Calculated properties

Task: estimate the rev-vdW-DF2//r²SCAN+rVV10 result for the reaction AsH* → As* + H* (decomposition of an adsorbed fragment; the group's H moves to a surface Si atom that is three or more bonds from its site) bridging neighbouring atoms of two dimers in one row (Si and Si) on otherwise unpassivated Si(001)-(2×1) (2.36 nm² simulation cell) (remark: r2SCAN+rVV10 missed its lab check on barriers; the path was followed in a higher electronic state; the reference surface relaxed to a lower form).
Answer: Ea 1.10 eV and backward reaction barrier 1.79 eV

Task: estimate the ωB97M-V//r²SCAN+rVV10 result for the reaction O-H* + Hf(OtBu)4 → O-Hf(OtBu)3* + tBuOH (Hf(OtBu)4 = tetrakis(tert-butoxo)hafnium) at a full inhibitor layer of butylphosphonic acid (bound by BuPO3H2 + OH* → PC4H10O3* + H2O; 3.4 per nm²) on amorphous SiO2 with 4.1 OH per nm² (1.45 nm² cell) (remark: not checked against measurements; crowded by its periodic images; from a constrained structure, not a true saddle; one patch of a glass that a learned potential made; other bonds change too; the slab has a lower form).
Answer: surface reaction barrier starting from the adsorbed state 6.49 eV

Task: estimate the r²SCAN+rVV10 result for the etch step (*Ge)2(*SiH)GeH + Cl2(g) → (*Ge)2GeHCl + *SiHCl (Cl2 breaking the Ge-Si dimer bond) on Si0.5Ge0.5(100) 2×1 with a single H bonded to each dimer atom (in-plane supercell area: 1.22 nm2) (remark: this method missed its lab check on barriers; a lower path may exist; one random arrangement of the alloy).
Answer: E(TS) − E(adsorbed state) 0.29 eV, ΔETS (relative to the separated reactants) 0.03 eV, backward reaction barrier 3.31 eV and overall energy barrier (largest energy rise from any state to any later state) 0.29 eV

Q: What does HSE06-D3(BJ)//r²SCAN+rVV10 give for the etch step (*Ge)2(*GeH)GeF + HF(g) + H2O(g) → (*Ge)2GeF2 + *GeH2 + H2O(g) (HF breaking the Ge-Ge dimer bond, with H2O as the proton's relay) on H-terminated Ge(100)-(2×1) (one H per dimer atom) (lateral cell size: 1.28 nm²) (remark: r2SCAN+rVV10 missed its lab check on barriers)?
A: The E_act (adsorbed reactants → TS) is 1.35 eV, the ΔETS vs. isolated reactants is 0.48 eV and the Ea,rev (from adsorbed products) is 1.29 eV.